Calculated properties

cubic NZr [Fm-3m, cubic], Cu diffusion via vacancies, substituting for Zr, as a complex with a vacant Zr site | HSE06 on r2SCAN geometries (remark: not checked against measurements; a hybrid on so coarse a k-mesh is unreliable in a metal; activation energies built on it missed their lab check) | 3D migration barrier 3.11 eV | peak energy of the highest impurity–vacancy exchange step, measured from the most strongly bound impurity–vacancy pair 3.11 eV
reaction Co(CH3CH(CH2)NC(CH3)NCH(CH3)CH3)(iPr-amd)* → Co(iPr-amd)* + CH3CH(CH2)NC(CH3)NCH(CH3)CH3* on Co/Si-terminated CoSi(100), iPr-amd: N,N'-diisopropylacetamidinate | optB88-vdW//rev-vdW-DF2 (remark: this method puts whole depositions too far uphill) | surface reaction energy ΔE, each adsorbate in its own cell -0.58 eV
diamond cubic Si, Os_i, charge -1, spin 1/2, about D2d symmetry, nucleus: Si with 4 Si at 2.35 to 2.36 Å, 5.95 Å from the atom with the most spin, mean of 4 alike | PBEsol on HSE06 geometries | net unpaired spin inside the atomic Voronoi polyhedron 0.001 electrons
Na atom inserted into amorphous CaMgSi2O6, q = +1 e, Fermi level in mid-gap, arithmetic mean over the global-minimum sites of the cells | PBEsol on r2SCAN geometries (remark: not checked against measurements; a learned potential made the glass) | heat of solution relative to bulk Na -1.68 eV | solution energy relative to an isolated Na atom -2.83 eV
reaction of adsorbed SiCl with adsorbed H to form adsorbed HCl and adsorbed Si on Si-terminated PtSi(011) (indexed with b < a < c) | RPBE//rev-vdW-DF2 | activation energy relative to the separately adsorbed reactants 1.91 eV
a-Si3N4 with 4.3 NH2/nm² and 4.3 NH/nm², (3-aminopropyl)triethoxysilane adsorbed, 1.16 nm² of surface per supercell | r2SCAN+rVV10 (remark: crowded by its periodic images; one patch of a glass that a learned potential made; the slab has a lower form) | change in the cell's dipole moment on adsorption (positive if its positive end points outward) 0.42 e Å | zero-point energy correction to the adsorption energy 0.10 eV | molar entropy of adsorption (harmonic) at 250 °C and 1 bar -243 J/(mol K)
gaseous AlBr3(py)⁻, doublet, anion of: tribromo(pyridine)aluminium | ωB97X-D3(BJ) | zero-point energy E_ZP 2.500 eV
dissociation of adsorbed HF into adsorbed F and H on Al/Ni-terminated NiAl(110) | RPBE//rev-vdW-DF2 | intrinsic activation energy of the surface step, from the adsorbed reactant 0.24 eV | apparent activation energy relative to the gas-phase reactant 0.23 eV
orthorhombic Cs2Cu5Se4 [Cmcm, orthorhombic], crystal structure from r2SCAN, cell edges a, c, b in order of increasing length | r2SCAN+SOC + Boltzmann transport with a constant mean free path (remark: not checked against measurements) | transverse orbital magnetoresistance ratio averaged over three axes for field times mean free path of 100 T nm 1.7 % | transverse orbital magnetoresistance ratio averaged over three axes for field times mean free path of 1000 T nm 62 % | orbital magnetoresistance with field parallel to current (average of three axes, B times mean free path = 100 T nm) 0.59 % | orbital magnetoresistance with field parallel to current (average of three axes, B times mean free path = 1000 T nm) 11 %
γ-brass Co2Zn11 | rev-vdW-DF2 | phonon cutoff frequency ν_max, excluding LO–TO splitting 236 cm⁻¹ | zero-point energy 0.027 eV per atom | vibrational contribution to the molar entropy at 298 K, per mole of formula units 476.9 J/(mol K)
single Si adatom on θ-TaN(0001), with a full layer of NH in the places of the next N | rev-vdW-DF2 (remark: an idealized termination) | adatom–N bond length (shortest) at the lowest-barrier diffusion transition state 1.90 angstrom | height above the topmost atom of the clean surface at the saddle point of the lowest-barrier hop 0.26 angstrom | Bader charge at the transition state for the most favourable hop 1.48 e | adatom spin moment magnitude (Hirshfeld) at the lowest-barrier hopping saddle point 0.00 Bohr magnetons
the aqueous equilibrium [HfCl2(OH)2(H2O)2] + Cl⁻ + H⁺ ⇌ [HfCl3(OH)(H2O)2] + H2O | PBE0-D3(BJ)/SMD//B3LYP-D4 with 12 explicit outer waters (remark: not checked against measurements, and ωB97M-V/SMD's mean absolute error on binding constants is 1.8 log units) | log K value for the reaction at 25 °C -0.9
amorphous In-Zn oxide (In:Zn = 2:1), H atom (of a hydroxyl; nearest O at 1.011 and 1.54 Å; its O has Zn at 2.00 Å (which has 4 O), In at 2.18 Å (6 O), In at 2.26 Å (6 O)) at interstitial H (charge +1; as a hydroxyl; nearest metals Zn at 2.3 Å, In at 2.6 Å, In at 2.7 Å, In at 2.8 Å and In at 2.8 Å) | HSE06 on r2SCAN geometries (remark: such values missed their lab check, which had only other elements; a learned potential made the glass) | C_Q(²H) 0.166 MHz | η_Q 0.09
reaction B2* → 2 B* on Ru/Si-terminated CsCl-type RuSi(110) | rev-vdW-DF2 | breaking B–B bond length in the transition state 2.71 angstrom | magnitude of the TS imaginary frequency with the slab atoms held fixed 102 cm⁻¹ | net QTAIM charge on the adsorbate in the transition state -1.20 e | zero-point energy correction to the forward activation energy -0.03 eV
a shorted capacitor of wurtzite GaN (0001) between B-ended TiB2(0001) electrodes, 8 cation planes thick, AlB2-type TiB2 strained to fit the film, abrupt single-domain model | LDA on r2SCAN+rVV10 geometries (remark: the same calculation in HSE06 missed its lab check; the electrode is strained by up to 5.2%; carriers spilled into the film in r2SCAN+rVV10, so barriers and fields reflect a pinned band edge, not the interface; in GaN, electron barriers came out too high and hole barriers too low) | electron injection barrier at the electrode from which the polarization points away -0.16 eV | Schottky barrier for electrons Φ_Bn (P toward the contact) 1.16 eV | hole Schottky barrier height with polarization pointing away from the interface 2.09 eV | hole SBH at the interface on the head side of the polarization vector 0.77 eV
gaseous RhMe(CO)3, name: tricarbonyl(methyl)rhodium | r2SCAN-D4//ωB97X-D3(BJ) (remark: not checked against measurements) | vertical ionisation energy (VIE) 8.50 eV | first adiabatic ionization energy 8.42 eV | vertical EA 1.00 eV | adiabatic EA 1.27 eV | VDE (anion) 1.34 eV
nitrogen-on-oxygen substitutional defect in Ga2O3 (amorphous), at an O site with original Ga–O bond lengths of 1.82, 1.87 and 2.16 Å, E_F at the CBM, referenced to ½N2 and ½O2 | HSE06 (relaxed in HSE06) (remark: a learned potential made the glass; not checked against measurements, and a related check on crystals missed; one site in one model) | E^f (q = +1) 6.18 eV | E^f (q = 0) 4.64 eV | E^f (q = -1) 2.82 eV
Si–O bond scission by water in the aqueous phase for silicon oxynitride modeled as the SiF3-OSi(NH2)3 cluster, +3 explicit H2O, pure H2O, associative | LC-ωPBE-D3(BJ)/SMD//B3LYP-D4 (remark: this method missed its lab check) | ΔG_RC relative to isolated reactants (T = 25 °C) 20.2 kJ/mol | first transition-state free energy referenced to the reactants at infinite separation (silicon–oxygen bond formation, 25 °C) 22.7 kJ/mol | free-energy difference at 25 °C (first intermediate, an adduct, minus separated reactants) 4.1 kJ/mol | ΔG‡ of TS2 (2 H transfers) measured from the separated reactants at 25 °C 6.8 kJ/mol | ΔG(separated reactants → adduct Int2) at 25 °C -34.6 kJ/mol | Gibbs free energy of TS3 (H transfer) relative to the separated reactants at 25 °C 20.6 kJ/mol
nearest-neighbor N_Se–N_Se pair on opposite sides of a free-standing 2H-WSe2 monolayer | HSE06 (remark: not checked against measurements) | formation energy of the neutral defect relative to gas-phase N2 and solid Se 3.05 eV
amorphous SiO2 with 4.1 OH per nm², reaction O-H* + MoO2Cl2 → O-MoO2Cl* + HCl at a full inhibitor layer of HCOOH (bound by HCOOH + OH* → CHO2* + H2O; 4.1 per nm²), less one molecule per cell,, 1.45 nm² cell, gas at 10 Pa | transition-state theory on ωB97M-V//r2SCAN+rVV10 (remark: not checked against measurements; one patch of a glass that a learned potential made; the slab has a lower form; with estimated vibrations) | log₁₀ of the net reaction rate per surface site (s⁻¹) at 250 °C, side reactions ignored -3.3 | log₁₀ of the net reaction rate per surface site (s⁻¹) at 400 °C, side reactions ignored -2.8 | log₁₀ of the net reaction rate per surface site (s⁻¹) at 550 °C, side reactions ignored -2.4
reaction Al(CH3CH(CH2)CH3)2(CH3)* → Al(CH3CH(CH2)CH3)(CH3)* + CH3CH(CH2)CH3* on Al-terminated Al3Ta(110) | harmonic transition-state theory on RPBE//rev-vdW-DF2 (remark: a bond is so stretched that an adsorbate may be little more than its pieces; the saddle has no imaginary mode on a rigid slab; the path may not begin at the reactant's pose) | log10 of the rate constant of the forward reaction in s⁻¹ at 200 °C 9.9 | log10 of the rate constant of the forward reaction in s⁻¹ at 300 °C 10.3 | log10 of the rate constant of the forward reaction in s⁻¹ at 400 °C 10.6
tetragonal Al3Ti [I4/mmm, tetragonal], substrate-free layer, 0.44 nm thick, parallel to the (101) plane, D022 structure, 5 atomic layers, both faces Al-terminated and cut 0.87 Å above the next Al layer | r2SCAN (remark: magnetic here, unlike the bulk, perhaps spuriously; functionals differ widely on its moments) | density of states at the Fermi level 0.328 states/(eV atom)
HCOOH adsorbed on Rh(211) precovered with 1.7 hfac per nm², 1.78 nm² cell, hfac: hexafluoroacetylacetonate | r2SCAN+rVV10//rev-vdW-DF2 (remark: the same calculation in rev-vdW-DF2 missed its lab check on clean surfaces; the search may have missed a lower arrangement of the layer; the slab's lower magnetic state isn't used) | adsorption energy ΔE_ads (exothermic negative) -1.37 eV
Ru(0001) with 8.9 F per nm² on its terrace, etch step *RuOF2 + *F → RuOF3(g) (the Ru is an adatom, and takes F from the terrace), 1.01 nm² cell | r2SCAN+rVV10 (remark: not checked against measurements) | activation energy barrier 0.31 eV | reverse activation barrier relative to the adsorbed products 0.86 eV
pristine (0001) facet of α-phase Al2O3, Si atom (in H5Si2; bonded to 2 H and Si, and to O of the surface) of reacted Si2H6 (split into H5Si2 (on O) and H (on Al)), adsorbate coverage of 0.73 per nm² | HSE06 ΔSCF on r2SCAN+rVV10 geometries (remark: its lab check passed, but had no case like this; other products may be lower) | Si 2p3/2 core-electron binding energy (CEBE) from the adsorbate-free substrate's vacuum level on a scale anchored to one measured line 107.05 eV
adsorbed CO on clean AlN(10-10), adsorbed as the whole molecule, 1.08 per square nanometre | RPBE-D3//r2SCAN+rVV10 (remark: not checked against measurements) | adsorbate binding energy E_b (more negative = stronger binding) -0.79 eV
amorphous In2O3, O atom (bonded to 4 In; 2.92 Å from the defect) at an O vacancy holding one H (charge +1; as H on metal; the missing O was bonded to 3 In; nearest metals In at 1.9 Å, In at 2.0 Å, In at 2.9 Å, In at 3.6 Å and In at 3.7 Å) | LAK on r2SCAN geometries (remark: such values missed their lab check; a learned potential made the glass) | ¹⁷O C_Q -2.83 MHz
one Ga atom on defect-free freestanding single-layer GaS | RPBE on r2SCAN+rVV10 geometries (remark: not checked against measurements) | energy barrier for passing through the monolayer from the landing site 2.14 eV
a-InGaZnO4 at a low density of 5.24 g/cm³, O atom (bonded to 1 Ga and 2 Zn at 1.80 to 1.95 Å), defect-free, melt-quenched sample 3 | r2SCAN (remark: such values missed their lab check; a learned potential made the glass; the sign means little, as η is near 1) | ¹⁷O C_Q -3.62 MHz | η_Q 0.97
tetragonal Al3Nb (213) [I4/mmm, tetragonal], outer planes as cut: Al/Al/Al/Nb at depths of 0.0/0.4/0.7/1.1 Å, axes: 3.8 × 3.8 × 8.6 Å | r2SCAN+rVV10//rev-vdW-DF2 (remark: not checked against measurements) | work function 4.33 eV
ZrO2:Ge (Pca2₁, Ge on 6.25% of cation sites), (001) film biaxially strained by -3%, one Zr30Ge2O64 SQS, P reversal in 32 f.u., lowest path found, path unconstrained | r2SCAN+rVV10 (remark: not checked against measurements; the path passes a structure below both polar states) | ferroelectric switching barrier 8.6 meV per formula unit
one adsorbed Cu atom on the bare (100) surface of TiC, adsorbed without reacting with the surface | RPBE (remark: the same calculation in r2SCAN+rVV10 missed its lab check) | adatom adsorption energy vs. free atom, sign chosen so that positive means bound 1.80 eV